Simulation summary

formula & symmetry & method & unit-cell edge length a [angstrom] & lattice parameter b [angstrom] & unit cell dimension c [angstrom] & calculated density [g/cm3] & average nearest-neighbor distance [angstrom] & lattice angle β of the conventional cell [degrees] \\
\hline
Sc$_{3}$AsTe & #11 & DFT-r2SCAN & 6.508 & 3.976 & 8.800 & 4.946 & 2.796 & 95.82 \\